Simulation summary

BaMnC in P4/nmm by r2SCAN+rVV10 -> ε″ (interband, 0.5 eV) 36, ε″ (interband, 0.75 eV) 24, ε″ (interband, 1 eV) 24, ε″ (interband, 1.25 eV) 20, ε″ (interband, 1.5 eV) 17, ε″ (interband, 2 eV) 9.8
LiRuO4 in Cmcm by r²SCAN -> ε″ (interband, 3 eV) 4.6, ε″ (interband, 5 eV) 2.7
Ba4Pd2Pt in I-42d by r²SCAN -> ε″ (interband, 0.5 eV) 32, ε″ (interband, 0.75 eV) 17, ε″ (interband, 1 eV) 17, ε″ (interband, 1.25 eV) 16, ε″ (interband, 1.5 eV) 12, ε″ (interband, 2 eV) 9.1
La3Ru2Sn7 in Cmmm by r²SCAN -> ε″ (interband, 0.5 eV) 67, ε″ (interband, 0.75 eV) 37, ε″ (interband, 1 eV) 24, ε″ (interband, 1.25 eV) 22, ε″ (interband, 1.5 eV) 23, ε″ (interband, 2 eV) 18
Ag2SbS3 in Immm by r²SCAN -> ε″ (interband, 0.5 eV) 30, ε″ (interband, 0.75 eV) 22, ε″ (interband, 1 eV) 14, ε″ (interband, 1.25 eV) 12, ε″ (interband, 1.5 eV) 8.4, ε″ (interband, 2 eV) 5.3
ordered Ba0.5Sr0.5Ge in Pmc21 by r²SCAN -> ε″ (interband, 3 eV) 13, ε″ (interband, 5 eV) 5.9
La3YRu2 in C2/m by r²SCAN -> ε″ (interband, 0.5 eV) 42, ε″ (interband, 0.75 eV) 24, ε″ (interband, 1 eV) 17, ε″ (interband, 1.25 eV) 17, ε″ (interband, 1.5 eV) 16, ε″ (interband, 2 eV) 18
CaRh3GaGe in P-6m2 by r²SCAN -> ε″ (interband, 3 eV) 7.3, ε″ (interband, 5 eV) 6.2